Calculated properties

Compound & Space group & Case & Theory & Remark & Directional harmonic mean hole mass ⟨1/m$_h$*⟩⁻¹ [m₀] & expt. \\
\hline
SnS & P21/m & +2% biaxial strain in the (001) plane, other dimensions held & rSCAN & - & 0.214 & unstrained SnS (orthorhombic, Pnma): hole mass 0.95 m_e (density-of-states) \\
SrS & Pm$\bar{3}$m & - & rSCAN & - & 0.449 & - \\
BaSrLa2CoTe2O12 & R3 & - & r2SCAN+rVV10 & doubtful & 7.558 & - \\
Bi$_2$AgS$_3$Cl & P2$_1$/m & +1% equibiaxial strain in (001) & DFT (PBEsol) & doubtful & 0.471 & - \\